Simulation summary

[PBE+D3(BJ)] AlGa2AsNP (C222_1) (remark: doubtful: it includes the strain energy of another functional's geometry): energy of mixing from Ga2AlAs2P and Ga2AlN2P in the I-4m2 structure = 39.39 meV/atom
[PBE+D3(BJ)] Al2Ga4AsN3P2 (C2) (remark: doubtful: it includes the strain energy of another functional's geometry): energy of mixing from Ga2AlAs2P and Ga2AlN2P in the I-4m2 structure = 81.93 meV/atom